Simulation summary

Within PBEsol, the V_Pt⁰ defect in diplatinum silicide (space group I4/mmm) (24-atom cell) is found to have a mean radial shift ⟨Δr⟩ of the defect's first neighbours (negative if inward) of -0.042 Å and a maximum host-atom displacement of 0.074 Å.
The P_C defect in Nb2TaCN2 (space group C2) (under +2.4% of biaxial strain in the (100) plane (on the ordered crystal's own axes), 1 in 4) was studied in LDA, where its lattice parameter a equals 6.435 Å, its unit-cell edge length b equals 5.227 Å, its lattice constant c equals 4.193 Å, its average distance from the dopant site to its 6 nearest neighbors equals 2.359 Å and its relative variation of the volume per atom equals 1.982 %.
Within PBE, the (110) surface of KCsF2 (space group P4/mmm) (8.8 Å film) is found to have an ionization energy of 5.24 eV.
The (10-10) surface of gallium nitride (13.8 Å film) was studied in r2SCAN, where its ionization energy equals 5.89 eV. Measurements on GaN (P63mc) find an ionisation energy of 7.5 eV (p-type; sum of electron affinity and band gap).
Within PBEsol, the (11-20) surface of ZnCdTe2 (space group R3m) (9.0 Å film) (remark: doubtful: it includes the strain energy of another functional's geometry) is found to have an E_surf of 0.27 J/m².
The V_N⁰ defect (next to 1 Nb and 5 Ti) in NbTi4N5 (space group C2/m) (30-atom cell) was studied in PBEsol, where its N(E) within ~0.4 eV of EF equals 0.427 states/eV per atom.
Within vdW-DF-C09, the W_V defect in rutile vanadium dioxide (space group P4_2/mnm) (1 in 8) is found to have a N(E) within ~0.4 eV of EF of 0.486 states/eV per atom, a DOS spin polarization near EF of 78.74 %, a net μ_spin per cell of 8.98 μ_B and a largest atomic spin magnetic moment of 1.295 μ_B.
Ta3CN2 (space group Amm2) was studied in PBE, where its calculated energy band gap equals 0.00 eV.
The V_Si⁰ defect (next to 4 Mo, 5 Si and 1 Ta) in Mo2WTaSi8 (space group Pmmm) (24-atom cell) was studied in r2SCAN, where its mean radial shift ⟨Δr⟩ of the defect's first neighbours (negative if inward) equals 0.010 Å and its maximum host-atom displacement equals 0.119 Å.
MgCdZn2Se4 (space group P3m1) was studied in PBEsol, where its lattice parameter a equals 4.108 Å, its lattice constant c equals 13.55 Å, its D_calc equals 4.892 g/cm3, its mean distance to the closest neighbouring atom equals 2.485 Å and its average distance from Se to its 4 nearest neighbors equals 2.526 Å.
Within PBE+D3(BJ), a sheet of WMoS3Se (space group Pm) (2 layers) (remark: doubtful) is found to have an electron effective mass of 0.51 m_e.
Within PBEsol, the Ta_Hf defect (site 1 of 2) in ZrHfN2 (space group P-3m1) (11.1% Ta) is found to have a lattice parameter a of 3.192 Å, a lattice constant c of 15.65 Å, an average distance from the dopant site to its 6 nearest neighbors of 2.245 Å and a relative variation of the volume per atom of -0.464 %.
Within PBE, WNbS4 (space group Cm) (remark: doubtful: it includes the strain energy of another functional's geometry) is found to have a heat of formation of -0.92 eV atom⁻¹.
SnGeSi10 (space group Pm) was studied in PBEsol, where its heat of formation equals 0.05 eV atom⁻¹.
The Na_Ag defect in silver tetrafluoroaurate (space group I4/mcm) (1 in 4) was studied in PET-MAD-S 1.6 (machine-learned potential), where its substitution energy equals -3.76 eV.
Within rSCAN, the V_Hf⁰ defect in ReHfSi (space group P31m) (27-atom cell, from the pure elements) (remark: doubtful: it includes the strain energy of another functional's geometry) is found to have an energy of formation of 5.52 eV.
Nb3As (space group Pm-3n) was studied in rev-vdW-DF2, where its N(E) within ~0.4 eV of EF equals 0.741 states/eV per atom.
BiSbS3 (space group Cm) was studied in rev-vdW-DF2, where its heat of formation equals -0.38 eV atom⁻¹.
The (100) surface of NiTiSi2 (space group Pmn2_1) (5.7 Å film) was studied in PET-OMat-S (machine-learned potential), where its E_surf equals 1.40 J/m².
The Hf_Zr⁰ defect in ZrHf2CN2 (space group P3m1) (24-atom cell, from the pure elements) was studied in PBE, where its energy of formation equals 0.03 eV.
An ultrathin sheet of HfSTe (space group P3m1) (2 layers) was studied in LDA, where its N(E) within ~0.2 eV of EF equals 0.245 states/eV per atom.
The (001) surface of W2MoSi6 (space group C222) (13.2 Å film) was studied in PBEsol, where its E_surf equals 2.26 J/m².
Within SCAN, the Sn_i⁰ defect in Sn2SO3 (space group R-3m) (24-atom cell, from the pure elements) (remark: doubtful: it includes the strain energy of another functional's geometry) is found to have an energy of formation of 1.60 eV.
CuLiCo2O8 (space group Immm) was studied in PBEsol, where its atomic volume equals 9.1 Å3/atom.